First-principles data

| Compound | System | Functional | Wiberg bond index of the Ti–N bond to the leaving group | Partial charge on the central Ti from IAO population analysis [e] | Leaving N atom charge (IAO) [e] |
|---|---|---|---|---|---|
| third transition state in the aqueous cleavage of the Ti-N bond of TiF3-NH2 (a cluster model of the oxidised surface of a nitride of Ti) by H2O2 (keeping its O-O bond) | 3 further explicit waters, etchant at 1 mol/L, a path on which the metal first binds the new group; at this point: Ti-N breaks and H transfer | ωB97M-V/SMD//B3LYP-D4 | 0.07 | 1.58 | -0.85 |